Task: estimate the PBEsol ΔSCF on r2SCAN+rVV10 geometries result for an N atom (in H5N2Si; bonded to 2 H and N; accepting an H bond from O, donating an H bond to O) of the adsorbed product of the step O-SiH3* + N2H4 → O-SiH2(NHNH2)* + H2 (earlier: SiH3(NiPr2) binds at O-H and loses NiPr2 as HNiPr2) on (101) face of alpha-cristobalite SiO$_{2}$ carrying 4.9 hydroxyls per square nanometre as single silanols (at a coverage of 0.61/nm²) (remark: its lab check passed, but had no case like this; the product may have lower forms).
Answer: N 1s binding energy (referenced to the vacuum level of the adsorbate-free surface, calibrated to one measured line) 406.29 eV

Q: What does r2SCAN+rVV10 give for the reaction Al-O + CH3OH → Al-OCH3 + H-O of one molecule with one Al-O bond in LaAlO$_{3}$ in non-crystalline form (at one 1.72 Å bond picked for a low transition state, with the attacked Al bonded to 4 O, and the leaving O to 1 Al and 2 La at angles of 103° and 143° to the bond, at the transition state) (remark: a learned potential made the glass; other bonds change too; the attacked bond doesn't fully break; a higher saddle may lie on the way)?
A: The r(Al_attacked–O_leaving) is 1.81 Å, the distance from the molecule-derived O to the attacked Al site is 2.36 Å, the O–H distance (O from the molecule, H the transferred atom) is 1.69 Å and the r(leaving O···transferred H) is 1.00 Å.

Q: What does optB86b-vdW on r2SCAN geometries give for vacancy-mediated migration of Sc in titanium monosilicide in Pnma, No. 62 (replacing titanium, paired with a titanium vacancy, with b < c < a) (remark: not checked against measurements)?
A: The solute–vacancy binding energy (positive = attractive) is 0.01 eV.

Task: estimate the r2SCAN result for Ir at the Al position (Ir$_\text{Al}$) in wurtzite aluminum nitride in P6$_{3}$mc, No. 186 (spin state with total moment 2 μB for defect charge -2 and 1 μB for defect charge -3, metastable form of the defect at charge -3) (remark: such values missed their lab check).
Answer: photoluminescence linewidth at 0 K for recombination of a valence-band hole with the defect in charge state -3 0.44 eV

Q: What does optB86b-vdW on r2SCAN geometries give for vacancy-mediated migration of Ge in niobium mononitride in P-6m2, No. 187 (replacing niobium, with a niobium-site vacancy as its partner) (remark: not checked against measurements)?
A: The solute–vacancy binding energy (positive = attractive) is 0.13 eV.

Task: estimate the harmonic transition-state theory on rev-vdW-DF2 result for *SiH$_{3}$N(CH$_{3}$)$_{2}$ decomposition to *N(CH$_{3}$)$_{2}$ + *SiH$_{3}$ over the Si-terminated (110) facet of Mo$_{3}$Si already covered by 5.9 I adatoms per nm² (in-plane cell area 1.35 nm²) (remark: this method missed its lab check on clean surfaces' barriers; the layer rearranges into a higher form than its reference, and a lower one may exist; may be too fast, as any rise to the separated fragments isn't counted).
Answer: log10 of the rate constant of the forward reaction in s⁻¹ at 200 °C -13.6, log10 of the rate constant of the forward reaction in s⁻¹ at 300 °C -9.5, log10 of the rate constant of the forward reaction in s⁻¹ at 400 °C -6.7 and log10 of the reactive sticking probability at 300 °C, assuming no blocking by the layer -22.7

Task: estimate the LAK on r2SCAN geometries result for an H atom (neighbours Ga at 1.57 Å (which has 3 O), Zn at 2.01 Å (4 O); nearest O at 2.57 and 2.71 Å) at an O vacancy holding one H (charge -1; as H on metal; the missing O was bonded to 2 Ga and 1 Zn; nearest metals Ga at 1.7 Å, Zn at 2.0 Å, Ga at 2.5 Å, Zn at 3.0 Å and Ga at 3.1 Å) in amorphous GaZnO_x (Ga/Zn = 2/1) (remark: such values missed their lab check, which had only other elements; a learned potential made the glass; metals trap two of the electrons).
Answer: ²H quadrupole coupling C_Q (eQV_zz/h) 0.080 MHz and η (EFG) 0.22

Q: What does r2SCAN+rVV10 give for initially bare tetragonal SrTiO3(001), SrO-ended, after replacing 0.8 O per nm² by S (1.21 nm² cell)?
A: The VBM of the upper half of the slab vs. vacuum is -4.53 eV and the lowest empty level of the top half of the slab, measured from vacuum is -2.34 eV.

Task: estimate the PBEsol ΔSCF on r2SCAN geometries result for Cl at the Se position (Cl$_\text{Se}$) in zinc-blende ZnSe in F-43m, No. 216 (charge +1, atom: Zn with 3 Se at 2.41 Å and 1 Cl at 2.63 Å, 2.6 Å from the defect) (remark: such values missed their lab check, which had only other elements).
Answer: Zn 2p core-level binding energy shift from the defect-free crystal 0.64 eV

Q: What does HISS give for substitutional Sn next to substitutional Al (Sn$_\text{Si}$–Al$_\text{Si}$) in silicon-I (total spin moment of 1 μB in the 0 charge state and 0 μB in the -1 charge state) (remark: the pair isn't bound at some charges; such values missed their lab check)?
A: The emission FWHM at 0 K for electron capture in charge state 0 is 0.18 eV.

Q: What does PBEsol on HSE06 geometries give for a H interstitial defect next to Ta at the Hf position (H$_\text{i}$–Ta$_\text{Hf}$) in baddeleyite-type hafnia (-1 charge state, S = 1/2, symmetry close to C1)?
A: The total hydrogen spin population is 0.01 electrons, the total hafnium spin population is 0.15 electrons, the total oxygen spin population is 0.27 electrons and the total tantalum spin population is 0.57 electrons.

Q: What does rev-vdW-DF2//r2SCAN+rVV10 give for the Co(0001) surface carrying 19.0 adsorbed hydrogen atoms per nm², with no termination before adsorption (surface area of 0.63 nm² per cell) (remark: its electronic state is in doubt; r2SCAN+rVV10 missed its lab check on level shifts)?
A: The φ is 5.08 eV and the change in work function from the unmodified surface is -0.16 eV.

Task: estimate the PBE0-D3(BJ)//ωB97X-D3(BJ) result for the pre-reaction complex of the gas-phase protolysis RhCl(CO)$_{2}$ + CH$_{3}$SH → Rh(CH$_{3}$S)(CO)$_{2}$ + HCl (singlet state) (remark: not checked against measurements).
Answer: ΔH(298 K) relative to separated reactants -134.1 kJ/mol

Task: estimate the optB88-vdW//rev-vdW-DF2 result for CH$_{3}$C-precovered Ir(111) (6.2 CH$_{3}$C per nm²) with adsorbed CH$_{2}$CCH$_{2}$ (in-plane cell area 1.61 nm²) (remark: the same calculation in rev-vdW-DF2 missed its lab check on clean surfaces).
Answer: chemisorption or physisorption energy (negative if bound) -1.63 eV

Q: What does HSE06 on r2SCAN geometries give for an O atom (neighbours Ga at 1.85 Å (which has 3 O), Ga at 1.90 Å (4 O), Zn at 2.07 Å (4 O); 3.34 Å from the defect) at an O vacancy holding one H (charge 0; as H on metal; the missing O was bonded to 2 In, 1 Ga and 1 Zn; nearest metals In at 1.9 Å, In at 2.5 Å, Zn at 2.6 Å, Ga at 2.9 Å and Zn at 3.4 Å) in amorphous InGaZnO4 of low density (4.75 g/cm³) (remark: not checked against measurements; a learned potential made the glass; it may ionize in a larger cell; this form is never the stable one in HSE06)?
A: The ¹⁷O a$_{iso}$ is -98.0 MHz, the ¹⁷O hyperfine tensor eigenvalue closest to zero is -88.0 MHz, the intermediate-magnitude principal value of the ¹⁷O hyperfine tensor is -89.0 MHz and the ¹⁷O hyperfine principal value (largest in magnitude) is -118 MHz.

Task: estimate the PBEsol on r2SCAN geometries result for Bi at an Ir site in a-Ir₄₅Ta₅₅ (mean of the per-site values) (remark: the same calculation in r2SCAN missed its lab check; a learned potential made the glass; only 1 site gave a value; sites were chosen for an easy hop of the host's atom).
Answer: ΔQ relative to Ir self-diffusion (ΔE$_{m}$ − E$_{b}$, vacancy mechanism, E$_{b}$ > 0 for attraction) -0.88 eV

Task: estimate the r2SCAN result for an In atom (bonded to 6 O; 3.75 Å from the defect) at an O vacancy holding two H (charge +2; as one H on metal and a hydroxyl; the missing O was bonded to 4 In; nearest metals In at 2.1 Å, In at 2.1 Å, In at 2.4 Å, In at 2.6 Å and In at 3.5 Å) in am-In$_{2}$O$_{3}$ (remark: not checked against measurements; a learned potential made the glass; without the cell's charged background, about 0.2 eV higher per unit of positive charge; with the core hole its sign may differ).
Answer: initial-state In 1s core-level binding energy shift relative to the In average in the defect-free film 0.29 eV and In 1s binding energy shift without final-state effects, relative to the same atom in the absence of the defect 0.00 eV

Q: What does RPBE at r2SCAN's lattice give for N at the P position next to Cd at the Ga position (N$_\text{P}$–Cd$_\text{Ga}$) in zinc-blende gallium(III) phosphide (charge -1, C3v symmetry, local vibrational mode: the highest of 2, 2-fold degenerate)?
A: The vibrational wavenumber in the harmonic approximation using a cell with 64 sites and a single k point is 532 1/cm.

Q: What does r2SCAN+rVV10 give for the band of the bend of OH bonded to two Al (the higher in wavenumber of 2 such; one mode per cell) at the reacting site after the step O-H* + Ru(EtCp)2 → O-Ru(EtCp)* + EtCpH on hydroxylated α-Al$_{2}$O$_{3}$(0001) surface with 15.3 bridging OH groups per nm² (in-plane cell area of 1.4 nm²) (remark: such values missed their lab check in r2SCAN+rVV10; the product may have lower forms; less sure, as it couples to atoms that were held)?
A: The wave number (harmonic) is 799 1/cm.

Task: estimate the TASK result for C_i near the SiO$_{2}$/4H-SiC(11-20) interface (in 4H-SiC at 0.7 Å from interface 2, charge-dependent bonding: 1 C + 3 Si (+2), 1 C + 3 Si (-2)) (remark: one site in one model; not converged with the cell's size; its depth differs with its charge; the same calculation in HSE06 missed its lab check).
Answer: +2/+1 trap level above the valence band edge of 4H-SiC 0.02 eV

Task: estimate the r2SCAN-D4/SMD//B3LYP-D4 result for the B(NH$_{2}$)(OH)–NHB(NH$_{2}$)$_{2}$ cluster model of boron nitride with its B–N bond cleaved by HF plus H$_{3}$O⁺ in aqueous solution (3 more waters included explicitly, 1 mol dm⁻³ etchant with its components already associated, proceeds associatively) (remark: this method missed its lab check; probably overstates the barrier, as another protonated group would leave first; rough, as its top isn't a saddle).
Answer: Gibbs energy of activation at 25 °C taken as the largest increase from the reactants or any preceding minimum 57.6 kJ/mol and decadic logarithm of the Eyring–Polanyi rate per bond in s⁻¹ at 25 °C with the pre-formed etchant complex at 1 mol dm⁻³ 2.7

Q: What does LAK ΔSCF on r2SCAN geometries give for an N atom (bonded to 4 Ti at 2.04 to 2.20 Å and 1 Hf at 2.30 Å; 2.1 Å from the defect's centre; in the electrode's outer plane against the amorphous HfO2) at a Ti vacancy (in the electrode's outer plane against the amorphous HfO2) in a stack of amorphous HfO2 and amorphous SiO2 between TiN(001) electrodes with 1.7 more O per nm² (remark: atoms' shifts narrowly missed their lab check; one small model of the interface; the stack has a lower, rebuilt form)?
A: The N 1s BE (vs. E$_{F}$, calibrated to one measured line) is 396.48 eV and the N 1s binding energy shift with respect to the average peak position within the electrode without the defect is -0.64 eV.

Task: estimate the transition-state theory on RPBE//r2SCAN+rVV10 result for the reaction N2H4 → NHNH2* + H* (dissociative adsorption) on pristine wurtzite ZnO(10-10) (A = 1.34 nm² per surface cell) (remark: r2SCAN+rVV10 missed its lab check on barriers; a lower path may exist).
Answer: log10 k (s⁻¹) for barrier crossing from the adsorbed state, 100 °C 5.9, log10 k (s⁻¹) for barrier crossing from the adsorbed state, 200 °C 7.5, log10 k (s⁻¹) for barrier crossing from the adsorbed state, 300 °C 8.5 and log10 k (s⁻¹) for barrier crossing from the adsorbed state, 400 °C 9.2

Task: estimate the r2SCAN result for Rh diffusing interstitially in tantalum mononitride in P-6m2, No. 187.
Answer: net atomic charge of Rh from Bader analysis, lowest-energy state -0.71 e, magnetic moment of Rh in the lowest-energy state 0 μB, relaxation volume in the lowest-energy state 22.8 Å³, d$_{min}$(Rh-N) in the lowest-energy configuration 1.93 Å and d$_{min}$(Rh-Ta) in the lowest-energy configuration 2.32 Å

Q: What does harmonic transition-state theory on rev-vdW-DF2 give for the reaction N2H4* → 2 NH2* on Rh(211) precovered with 1.7 hfac per nm² (1.78 nm² cell, hfac: hexafluoroacetylacetonate) (remark: this method missed its lab check on clean surfaces' barriers; the layer rearranges into a higher form than its reference, and a lower one may exist; the layer has a lower arrangement that the search missed; the search may have missed a lower arrangement of the layer)?
A: The log10 of the rate constant of the forward reaction in s⁻¹ at 200 °C is 8.8, the log10 of the rate constant of the forward reaction in s⁻¹ at 300 °C is 9.7 and the log10 of the rate constant of the forward reaction in s⁻¹ at 400 °C is 10.3.

Q: What does r2SCAN with a full core hole give for an O atom (neighbours Zn at 1.91 Å (which has 4 O), Zn at 1.98 Å (4 O), In at 2.20 Å (5 O), In at 2.39 Å (6 O); 2.67 Å from the defect) at an O vacancy (charge +2; the missing O was bonded to 3 In and 1 Zn; nearest metals In at 2.2 Å, In at 2.6 Å, Zn at 2.7 Å, In at 2.7 Å and In at 3.3 Å) in amorphous In-Ga-Zn oxide (In:Ga:Zn = 2:1:1) (1 eV broadening, energy scale calibrated to ZnO's measured peak) (remark: such values missed their lab check; a learned potential made the glass; includes a lasting rearrangement of the glass)?
A: The onset energy of the oxygen K-edge NEXAFS spectrum at the 0.25 Mb level is 531.65 eV, the center of gravity of the O K-edge absorption from 528 to 548 eV is 538.36 eV, the energy of the 1st of 4 peaks in the oxygen K-edge X-ray absorption spectrum is 534.6 eV, the photon energy of O K-edge absorption peak 2 of 4 is 539.1 eV, the O K-edge photoabsorption peak location (no. 3 of 4) is 544.4 eV and the O K-edge XAS peak position (4th of 4 peaks) is 546.7 eV.

Task: estimate the r2SCAN result for a Ga atom (bonded to 5 O; 3.93 Å from the defect) at an O vacancy (charge +2; the missing O was bonded to 2 Ga and 1 Zn; nearest metals Ga at 2.0 Å, Ga at 2.1 Å, Zn at 2.5 Å, Ga at 3.6 Å and Zn at 3.7 Å) in amorphous GaZnO_x (Ga/Zn = 5/1) (remark: not checked against measurements; a learned potential made the glass; without the cell's charged background, about 0.2 eV higher per unit of positive charge; with the core hole its sign may differ).
Answer: initial-state Ga 1s core-level binding energy shift relative to the Ga average in the defect-free film 0.40 eV and Ga 1s binding energy shift without final-state effects, relative to the same atom in the absence of the defect 0.37 eV

Task: estimate the r2SCAN+rVV10//rev-vdW-DF2 result for decomposition of adsorbed Ru(CH$_{3}$)Cl(CO)$_{3}$ to adsorbed RuCl(CO)$_{3}$ and adsorbed CH$_{3}$ on Al/Ru-terminated RuAl(110) (remark: this method puts whole depositions too far uphill; the slab's lower magnetic state isn't used).
Answer: ΔE of reaction with adsorbates at infinite separation -0.16 eV

Q: What does HSE06 give for a near-interface Ga dangling bond (three N neighbours) with an extra O, SiO$_{2}$ on polar-face Al$_{0.25}$Ga$_{0.75}$N (interface 1: metal-face Al$_{0.25}$Ga$_{0.75}$N(0001)/SiO$_{2}$, 0.6 Å into Al$_{0.25}$Ga$_{0.75}$N) (remark: one site in one model; the passivant also bonds to other atoms)?
A: The M$_{tot}$ (spin) for charge state -1 is 0.00 μB, the d(O–Al), shortest bond of the O atom, q = -1 is 1.910 Å and the IAO atomic charge of O for the defect in charge state -1 is -0.81 e.

Task: estimate the r2SCAN+rVV10 with HSE06 band edges result for Pd on Bi's site in rhombohedral Bi2Te3 in R-3m (remark: a charge may not be stable; a further charge may be stable; this method missed its lab check).
Answer: minimum stable charge q$_{min}$ -3 e

Q: What does ωB97X-D3(BJ) give for the transition state of the gas-phase ligand exchange HfH2Cl2 + SiH4 → HfH3Cl + SiH3Cl (singlet path)?
A: The d(Si–Cl) of the forming bond is 2.28 Å and the Mayer bond order of the developing silicon–chlorine bond is 0.73.

Task: estimate the PBEsol on r2SCAN geometries result for an interstitial Ir impurity in hydrogenated silicon carbonitride dielectric (amorphous SiCN:H, [H] = 21 at.%) (q = +1 e, Fermi level in mid-gap, arithmetic mean over the global-minimum sites of the cells) (remark: not checked against measurements; the glass is a bond-switching model; the guest binds to a flaw of the glass in some cells).
Answer: heat of solution relative to bulk Ir -0.27 eV and insertion energy relative to an isolated Ir atom -8.64 eV